DFT results

Q: What does HSE06 give for ZnCd5SeS3Te2 (space group Cm, monoclinic) (-1% (010) biaxial strain)?
A: The longest Cd–X distance (X = first-shell neighbor) is 2.825 Å and the (010) out-of-plane strain is 1.003 %.

Task: estimate the r2SCAN result for lead cadmium telluride (Pb3CdTe4) (space group Pmmm, orthorhombic) (+1% (001) biaxial strain).
Answer: longest Cd–X distance (X = first-shell neighbor) 3.270 Å and (001) out-of-plane strain -0.661 %

Task: estimate the r2SCAN result for the Mg-Cd-In-Bi compound MgCdInBi (space group Pmmm, orthorhombic) (-0.8% [001] uniaxial strain).
Answer: longest Cd–X distance (X = first-shell neighbor) 3.440 Å

Task: estimate the r2SCAN result for Be4CdS2Se3 (space group Imm2, orthorhombic) (+1.5% [010] uniaxial strain).
Answer: longest Cd–X distance (X = first-shell neighbor) 2.605 Å and mean lateral strain ε_lat -0.333 %

Task: estimate the HSE06 result for lead cadmium sulfide (PbCd3S4) (space group Cm, monoclinic) (+1% (100) biaxial strain).
Answer: longest Cd–X distance (X = first-shell neighbor) 2.683 Å and (100) out-of-plane strain -0.419 %

Q: What does r2SCAN give for Hg3Cd2STe4 (space group Cm, monoclinic) (-0.8% [010] uniaxial strain)?
A: The longest Cd–X distance (X = first-shell neighbor) is 2.860 Å and the mean lateral strain ε_lat is 0.273 %.

Task: estimate the r2SCAN result for magnesium zinc cadmium telluride (MgZnCd2Te4) (space group Cm, monoclinic) (-3% (010) biaxial strain).
Answer: longest Cd–X distance (X = first-shell neighbor) 2.825 Å and (010) out-of-plane strain 2.871 %

Task: estimate the r2SCAN result for SrCdCu4O6 (space group Pmm2) (+2.4% biaxial strain in the (001) plane).
Answer: longest Cd–X distance (X = first-shell neighbor) 2.532 Å and (001) out-of-plane strain -2.612 %